DFT results

Within r²SCAN+rVV10, the reaction Mo(CO)5* + H2 → Mo(CO)4(H2)* + CO on amorphous HfO2 surface with 6.7 OH groups per nm² after chemisorption of Mo(CO)6 as Mo(CO)5* with elimination of CO (in-plane cell area 1.19 nm²) (remark: one patch of a glass that a learned potential made) is found to have a Bader charge of the reacting Mo atom at the transition state of 1.47 e and a Bader charge of the reacting C atom at the transition state of 1.19 e. Within r²SCAN+rVV10, methoxo(methyl)bis(methylcyclopentadienyl)hafnium adsorbed on pristine NiAl(110) (in-plane cell area 0.92 nm²) is found to have a change in the cell's dipole moment on adsorption (positive if its positive end points outward) of 0.77 e Å, a change in work function on adsorption of -1.52 eV, a zero-point correction to the adsorption energy of 0.03 eV and a harmonic entropy of adsorption (250 °C, 1 bar) of -231 J/(mol K). The reaction O-[C6H11]* + HfCl4 → O-HfCl3* + [C6H11]Cl at a full inhibitor layer of 3-hexyne (bound by hexyne + H* → C6H11*; 2.7 per nm²), less one molecule per cell, on amorphous WO3 with 4.1 OH per nm² (a model of tungsten's native oxide) (1.46 nm² cell, gas at 10 Pa) was studied in transition-state theory on HSE06-D3(BJ)//r²SCAN+rVV10 (remark: not checked against measurements; from a constrained structure, not a true saddle; its electronic state is in doubt; one patch of a glass that a learned potential made; other bonds change too; with estimated vibrations), where its log10 of the net rate per site in s⁻¹, ignoring competing reactions (150 °C) equals -19.3, its log10 of the net rate per site in s⁻¹, ignoring competing reactions (250 °C) equals -15.4 and its log10 of the net rate per site in s⁻¹, ignoring competing reactions (350 °C) equals -12.8. Within r²SCAN+rVV10, the reaction Ru(PhEt)(Et-chd) → Ru(Et-chd)* + PhEt* (Ru(PhEt)(Et-chd) = (1-ethyl-1,4-cyclohexadiene)(ethylbenzene)ruthenium) on bare Cu(111) (1.48 nm² cell) (remark: the saddle may be that of another motion) is found to have a Bader charge of the reacting Ru atom at the transition state of 0.58 e. Within transition-state theory on HSE06-D3(BJ)//r²SCAN+rVV10, the reaction N-H* + MoO2Cl2 → N-MoO2Cl* + HCl at a full inhibitor layer of butanethiol (bound by BuSH + NH2* → C4H9S* + NH3; 3.4 per nm²), less one molecule per cell, on (2×1)-reconstructed Si(100) with each dimer capped by one NH2 and one H (NH2 groups all on the same side of the row) (1.18 nm² surface unit cell, gas-phase pressure of 10 Pa) (remark: not checked against measurements; an unconfirmed saddle; with estimated vibrations) is found to have a Arrhenius activation energy of the reaction from the adsorbed state (400 °C) of 1.27 eV, a log10 of the rate constant of the reaction from the adsorbed state in s⁻¹ (400 °C) of 3.7 and a log10 of the reaction probability per collision (400 °C) of -4.4. Within transition-state theory on optB88-vdW//r²SCAN+rVV10, MoO2Cl2 adsorbed on a full inhibitor layer of (dimethylamino)trimethylsilane (bound by SiMe3(NMe2) → SiC5H14N* + ½ H2; 2.2 per nm²), less one molecule per cell, on Ru(10-10) (clean surface) (0.92 nm² surface unit cell, gas-phase pressure of 10 Pa) (remark: not checked against measurements; its electronic state is in doubt; r2SCAN+rVV10's magnetism here may be an artefact; with estimated vibrations) is found to have a log10 of the equilibrium fractional coverage by the intact molecule, ignoring reactions (400 °C) of 0.0. H2 adsorbed on wurtzite CoO(0001) with 5.7 bridging OH per nm² (a model of cobalt's native oxide), carrying the product of MoOF4 → MoOF3* + F* (1.40 nm² cell) was studied in transition-state theory on HSE06-D3(BJ)//r²SCAN+rVV10 (remark: not checked against measurements; the precursor's own reaction is doubtful), where its Arrhenius activation energy of molecular desorption (250 °C) equals 0.02 eV, its log10 of the rate constant of molecular desorption in s⁻¹ (150 °C) equals 12.6, its log10 of the rate constant of molecular desorption in s⁻¹ (250 °C) equals 12.7, its log10 of the rate constant of molecular desorption in s⁻¹ (350 °C) equals 12.7 and its log10 of the rate constant of molecular desorption in s⁻¹ (450 °C) equals 12.7. Tricarbonyl(2,3-dimethylbutadiene)ruthenium adsorbed on amorphous Si3N4 bearing 4.3 fluorine atoms and 4.3 NH groups per square nanometer (in-plane cell area 1.16 nm²) was studied in transition-state theory on ωB97M-V//r²SCAN+rVV10 (remark: not checked against measurements; one patch of a glass that a learned potential made; the slab has a lower form), where its Arrhenius activation energy of molecular desorption (250 °C) equals 0.77 eV, its log10 of the rate constant of molecular desorption in s⁻¹ (150 °C) equals 8.8, its log10 of the rate constant of molecular desorption in s⁻¹ (250 °C) equals 10.5, its log10 of the rate constant of molecular desorption in s⁻¹ (350 °C) equals 11.7 and its log10 of the rate constant of molecular desorption in s⁻¹ (450 °C) equals 12.5. The reaction O-H* + Mo(PhEt)2 → O-Mo(PhEt)(PhEt·H)* (Mo(PhEt)2 = bis(ethylbenzene)molybdenum) on amorphous MoO3 with 4.1 OH/nm² (model of the native oxide on Mo) (1.46 nm² surface unit cell, gas-phase pressure of 10 Pa) was studied in transition-state theory on optB88-vdW//r²SCAN+rVV10 (remark: r2SCAN+rVV10 missed its lab check on sticking probabilities; a higher saddle may lie on the way; a lower path may exist; one patch of a glass that a learned potential made; other bonds change too; the product can fall back, so it assumes a further step that takes 1 s; with estimated vibrations), where its log10 of the net rate per site in s⁻¹, ignoring competing reactions (150 °C) equals -13.2, its log10 of the net rate per site in s⁻¹, ignoring competing reactions (250 °C) equals -10.7, its log10 of the net rate per site in s⁻¹, ignoring competing reactions (350 °C) equals -9.1 and its log10 of the net rate per site in s⁻¹, ignoring competing reactions (450 °C) equals -7.9. Within transition-state theory on r²SCAN+rVV10 (no better than guessing on published processes), the initial uptake of (cyclopentadienyl)tris(dimethylamido)zirconium with no inhibitor on TiN(100) (bare) versus OH-terminated a-SiO2 at 4.1 per nm² (10 Pa precursor partial pressure) (remark: this method missed its lab check on sticking probabilities; first steps on ideal surfaces, not a film's selectivity; one patch of a glass that a learned potential made; the slab has a lower form; this approach missed its lab check on selectivity; uptake on SiO2 may be too high; uptake on TiN(100) may be too high) is found to have a log10 of the uptake rate on TiN(100) over that on SiO2 (150 °C) of 0.0, a log10 of the uptake rate on TiN(100) over that on SiO2 (250 °C) of 0.0 and a log10 of the uptake rate on TiN(100) over that on SiO2 (350 °C) of -0.2. The reaction Ru(tmm)(CO)3 → Ru(tmm)(CO)2* + CO (Ru(tmm)(CO)3 = tricarbonyl(trimethylenemethane)ruthenium) at a full inhibitor layer of (dimethylamino)dimethyl(octyl)silane (bound by SiMe2(nOct)(NMe2) + H* → SiC10H23* + C2H7N; 2.8 per nm²) on a-SiO2 (4.1 OH/nm²) (1.45 nm² surface unit cell, gas-phase pressure of 10 Pa) was studied in transition-state theory on HSE06-D3(BJ)//r²SCAN+rVV10 (remark: not checked against measurements; from a constrained structure, not a true saddle; one patch of a glass that a learned potential made; the final products' energy is unknown; the slab has a lower form; with estimated vibrations), where its log10 of the net rate per site in s⁻¹, ignoring competing reactions (150 °C) equals -45.2, its log10 of the net rate per site in s⁻¹, ignoring competing reactions (250 °C) equals -36.9 and its log10 of the net rate per site in s⁻¹, ignoring competing reactions (350 °C) equals -31.2. The reaction CoCp(CO)2 → Co(CO)2* + C5H5* (CoCp(CO)2 = dicarbonyl(cyclopentadienyl)cobalt) at a full inhibitor layer of aniline (bound by aniline → C6H6N* + ½ H2; 2.0 per nm²), less one molecule per cell, on Co(0001) (clean surface) (in-plane cell area 1.47 nm²) was studied in optB88-vdW//r²SCAN+rVV10 (remark: not checked against measurements; other bonds change too), where its reaction energy (from the separated reactants to the adsorbed products) equals -1.74 eV.